Simulation summary

Ga vacancy near the SiO$_{2}$/GaN(1$\bar{1}$00) interface, 4.3 Å into the GaN from interface 2, at a site bonded to 4 N
functional: DFT-HSE06
remark: one site in one model; one charge is only metastable; the defect moves or rebonds away from this site; not converged with the cell's size; this method missed its lab check
ε$_{vert}$(+4→+3) − E$_{VBM}$(GaN): 0.68 eV
relaxation energy after the vertical transition from charge +4 to +3: 0.71 eV
ε$_{vert}$(+3→+4) − E$_{VBM}$(GaN): -0.62 eV
relaxation energy after the vertical transition from charge +3 to +4: 0.59 eV
ΔQ (+4/+3): 2.4 amu^½ Å